First-principles data

IrSr3O6 (Pa-3) by r2SCAN+rVV10 -> magnetic moment 0.00 μB per atom